First-principles data

the aqueous cleavage of the Ga-O bond of GaF2(H2O)-OGa(OH)2(H2O) (a cluster model of Ga2O3) by HCl, 3 further explicit waters, etchant at 1 mol/L, its parts already together, a path on which the metal first binds the new group by ωB97M-V/C-PCM//B3LYP-D4 (remark: this method missed its lab check; the metal has fewer neighbors than in many solids, so may react far more easily than its film; the metal may hold too few waters; ωB97M-V's barriers on metals are below measured ones; forms with a further bridge, which can be much lower, were left out) -> Gibbs energy barrier at 25 °C (largest rise from the reactants or any minimum reached first) 50.8 kJ/mol, log10 of the Eyring rate per bond in s⁻¹ (25 °C, 1 mol/L of preassociated etchant) 3.9
the aqueous cleavage of the Si-N bond of SiF3-NHSiH3 (a cluster model of silicon nitride) by water (helped by H2SO4), 3 further explicit waters, etchant at 1 mol/L, its parts already together, associative path by LC-ωPBE-D3(BJ)/SMD//B3LYP-D4 (remark: this method missed its lab check; rough, as its top isn't a saddle; ωB97M-V's Si-N barriers are far below those from measured etch rates) -> Gibbs energy barrier at 25 °C (largest rise from the reactants or any minimum reached first) 52.9 kJ/mol, log10 of the Eyring rate per bond in s⁻¹ (25 °C, 1 mol/L of preassociated etchant) 3.5
Si-H oxidation of SiH$_3$-H by HO$_2$⁻(aq), 3 additional explicit water molecules, 1 M etchant, stepwise oxidation by PBE0-D3(BJ)/SMD//B3LYP-D4 (remark: this method missed its lab check) -> Gibbs energy barrier at 25 °C (largest rise from the reactants or any minimum reached first) 67.0 kJ/mol, log10 of the Eyring rate per bond in s⁻¹ (25 °C, 1 mol/L of etchant) 1.0
Si-Si oxidation in the Si(OH)$_3$-SiH$_3$ silicon cluster model by H$_2$O$_2$(aq), no further explicit waters, etchant at 1 mol/L, an alternative to the lowest path found, one-step oxidation by r2SCAN-D4/SMD//B3LYP-D4 (remark: this method missed its lab check; a closed shell was kept, though an open one is lower) -> Gibbs energy barrier at 25 °C (largest rise from the reactants or any minimum reached first) 84.8 kJ/mol
cleavage of the Si–Ge bond by aqueous OH⁻ in the SiH$_2$(OH)-GeH$_3$ cluster model of SiGe, associative attack at 1 molar etchant, with 3 more water molecules included explicitly by ωB97M-V/C-PCM//B3LYP-D4 (remark: this method missed its lab check; ωB97M-V's barriers for Ge and SiGe are far above those from measured etch rates) -> Gibbs energy barrier at 25 °C (largest rise from the reactants or any minimum reached first) 54.8 kJ/mol, log10 of the Eyring rate per bond in s⁻¹ (25 °C, 1 mol/L of etchant) 3.2
the aqueous oxidation of the Si-Si bond of SiH2(OH)-Si(SiH3)3 (a cluster model of silicon) by peracetic acid, 3 further explicit waters, etchant at 1 mol/L, an alternative to the lowest path found, multistep oxidation by PBE0-D3(BJ)/SMD//B3LYP-D4 (remark: this method missed its lab check) -> Gibbs energy barrier at 25 °C (largest rise from the reactants or any minimum reached first) 65.6 kJ/mol
aqueous reaction of HF with Si(NH$_2$)$_2$F–NHSiH$_3$ (a molecular model of silicon nitride) to cleave the Si–N linkage, 6 extra explicit H2O, [etchant] = 1 M, associative alternative to the lowest pathway found by r2SCAN-D4/SMD//B3LYP-D4 (remark: this method missed its lab check; ωB97M-V's Si-N barriers are far below those from measured etch rates) -> Gibbs energy barrier at 25 °C (largest rise from the reactants or any minimum reached first) 54.6 kJ/mol
Zr–N bond cleavage in Zr(OH)$_3$-NH$_2$ (a cluster model of the oxidized zirconium nitride surface) by F⁻ in aqueous solution, 3 additional explicit H₂O, etchant at 1 mol L⁻¹, path starting with binding of the new group at the metal center by r2SCAN-D4/SMD//B3LYP-D4 (remark: this method missed its lab check; the metal has fewer neighbors than in many solids, so may react far more easily than its film; the metal may hold too few waters; ωB97M-V's barriers on metals are below measured ones) -> Gibbs energy barrier at 25 °C (largest rise from the reactants or any minimum reached first) 34.5 kJ/mol, log10 of the Eyring rate per bond in s⁻¹ (25 °C, 1 mol/L of etchant) 6.7
breaking of the Ge-H bond by aqueous OH⁻ in germanium modeled as the cluster Ge(GeH$_3$)$_3$-H, 3 additional explicit water molecules, 1 M etchant, direct pathway without adduct formation by ωB97M-V/C-PCM//B3LYP-D4 (remark: this method missed its lab check; rough, as its top isn't a saddle; ωB97M-V's barriers for Ge and SiGe are far above those from measured etch rates) -> Gibbs energy barrier at 25 °C (largest rise from the reactants or any minimum reached first) 136.8 kJ/mol, log10 of the Eyring rate per bond in s⁻¹ (25 °C, 1 mol/L of etchant) -11.2
the aqueous cleavage of the Si-N bond of SiH-NH at a corner of the cage Si4(NH)6, whose other corners bear H (a cluster model of silicon nitride) by water, 3 further explicit waters, in pure water, a second alternative to the lowest path found, associative path by PBE0-D3(BJ)/SMD//B3LYP-D4 (remark: this method missed its lab check; ωB97M-V's Si-N barriers are far below those from measured etch rates) -> Gibbs energy barrier at 25 °C (largest rise from the reactants or any minimum reached first) 79.2 kJ/mol
Hf-N bond-breaking reaction in wet etching of an oxidized hafnium nitride surface (modeled as the cluster Hf(OH)$_3$-NHHf(OH)$_3$) by aqueous HF, 3 additional explicit H₂O, etchant at 1 mol L⁻¹, path starting with binding of the new group at the metal center by ωB97M-V/SMD//B3LYP-D4 (remark: this method missed its lab check; rough, as its top isn't a saddle; the metal has fewer neighbors than in many solids, so may react far more easily than its film; the metal may hold too few waters; ωB97M-V's barriers on metals are below measured ones; forms with a further bridge, which can be much lower, were left out) -> Gibbs energy barrier at 25 °C (largest rise from the reactants or any minimum reached first) 46.8 kJ/mol, log10 of the Eyring rate per bond in s⁻¹ (25 °C, 1 mol/L of etchant) 4.6
aqueous cleavage of the Si-N bond of SiCl(OH)2-NHSiH3 (a cluster model of nitride with leftover Cl) by acid hydrolysis with H3O⁺, 3 extra explicit H2O, [etchant] = 1 M, associative alternative to the lowest pathway found by ωB97M-V/SMD//B3LYP-D4 (remark: this method missed its lab check; ωB97M-V's Si-N barriers are far below those from measured etch rates) -> Gibbs energy barrier at 25 °C (largest rise from the reactants or any minimum reached first) 65.8 kJ/mol